First-principles data

Task: estimate the r2SCAN result for a (100) slab of SrCu(OH)4·H2O (P2/c, no. 13) (top layer H, then O and H, from the bulk band edges).
Answer: ionization potential (IP) 4.1 eV

Q: What does r2SCAN give for a (110) slab of Ca2ZrO4 (Pbam, no. 55) (top layer Ca, then O, from the bulk band edges)?
A: The ionization potential (IP) is 4.5 eV.

Task: estimate the r2SCAN result for a (001) slab of KZn(HPO4)(H2PO4)·H2O (P-1, no. 2) (top layer H, then H2O2, from the bulk band edges).
Answer: ionization potential (IP) 7.2 eV

Q: What does HSE06 give for the (10-11) surface of Na3InCl6 (P-31c) (ending in Cl over Na, from the bulk band edges)?
A: The ionization potential (IP) is 8.2 eV.

Task: estimate the HSE06 result for a (001) slab of K2CdPb (Cmcm, no. 63) (top layer half a layer of Cd, then K2Pb, from the bulk band edges).
Answer: ionization potential (IP) 3.0 eV

Task: estimate the r2SCAN result for a (101) slab of Zr2FePdBi2 (I-42d, no. 122) (top layer half a layer of ZrBi, then Pd, from the bulk band edges).
Answer: ionization potential (IP) 3.9 eV

Q: What does r2SCAN give for the (100) surface of CaO2 (Pna21) (ending in O over Ca, from the bulk band edges)?
A: The ionization potential (IP) is 5.1 eV.

Task: estimate the HSE06 result for a (100) slab of Cu(BF4)2 (C2/m, no. 12) (top layer F, then B, F and 2 F, from the bulk band edges).
Answer: ionization potential (IP) 11.8 eV

Task: estimate the HSE06 result for the (001) surface of CsOH·3H2O (P21/c) (ending in CsH over O, from the bulk band edges).
Answer: ionization potential (IP) 6.2 eV

Task: estimate the r2SCAN result for a (100) slab of BaPO3F (P21/c, no. 14) (top layer Ba, then O, from the bulk band edges).
Answer: ionization potential (IP) 5.9 eV

Task: estimate the r2SCAN+rVV10 result for a (010) slab of C18H14CuN8 (P-1, no. 2) (top layer N, then C (out of CH), N, H, H, C, C, H (out of CH), C, C, CNH, H, C and C, from the bulk band edges).
Answer: ionization potential (IP) 6.2 eV

Q: What does r2SCAN give for a (110) slab of ordered Mg0.125Zn0.875Se (F-43m, no. 216) (top layer Zn4Se4, then MgZn3Se4, from the bulk band edges)?
A: The ionization potential (IP) is 6.1 eV.

Q: What does r2SCAN give for a (100) slab of cubic double perovskite Sr2GaSbO6 (top layer GaSbO4, then Sr2O2, from the bulk band edges)?
A: The ionization potential (IP) is 6.1 eV.

Q: What does r2SCAN give for the (001) surface of AgBiF4 (P4/mmm) (ending in half a plane of Ag over 2 F, from the bulk band edges)?
A: The ionization potential (IP) is 4.9 eV.

Task: estimate the r2SCAN+rVV10 result for the (20-1) surface of C10H14N2O8P2Zn2 (P21/c) (ending in H (out of C2H) over O (out of CH2O2), H (out of HNO), P (out of CP), HO (out of ZnCH3O), ZnCH2 (out of ZnCH3O), C (out of CP), NO (out of HNO), CH2O (out of CH2O2), C2H, 2 C (out of C2H) and CH2O2, from the bulk band edges).
Answer: ionization potential (IP) 6.8 eV

Task: estimate the r2SCAN result for a (001) slab of ordered HgSn0.5Si0.5P2 (I-4, no. 82) (top layer half a layer of P, then HgSi, from the bulk band edges).
Answer: ionization potential (IP) 5.5 eV

Task: estimate the HSE06 result for a (010) slab of jeppeite (K2Ti6O13) (C2/m, no. 12) (top layer K2Ti6O13, then K2Ti6O13, from the bulk band edges).
Answer: ionization potential (IP) 7.2 eV

Q: What does r2SCAN+U give for the (010) surface of La3WO7 (P21/m) (ending in La2O3 over 2 O, from the bulk band edges)?
A: The ionization potential (IP) is 2.3 eV.

Task: estimate the r2SCAN+U result for a (105) slab of Nd4Ni3O8 (I4/mmm, no. 139) (top layer O, then NiO and Nd, from the bulk band edges) (remark: 4f levels left out).
Answer: ionization potential (IP) 4.6 eV

Q: What does HSE06 give for a (100) slab of La3SbO7 (Cmcm, no. 63) (top layer La, then 3 O, from the bulk band edges)?
A: The ionization potential (IP) is 3.6 eV.

Q: What does HSE06 give for the (101) surface of BaLaCuS3 (Pnma) (ending in S over S, from the bulk band edges)?
A: The ionization potential (IP) is 5.9 eV.

Q: What does r2SCAN give for a (021) slab of AgZn3InS5 (P1, no. 1) (top layer AgZn3InS5, then S, from the bulk band edges)?
A: The ionization potential (IP) is 6.1 eV.

Task: estimate the r2SCAN result for a (100) slab of BaMgF4 (Cmc21, no. 36) (top layer BaMgF4, then BaMgF4, from the bulk band edges).
Answer: ionization potential (IP) 7.5 eV

Q: What does r2SCAN+rVV10 give for a (010) slab of In3PS3 (Pmn21, no. 31) (top layer InS, then S, InS and InP, from the bulk band edges)?
A: The ionization potential (IP) is 6.5 eV.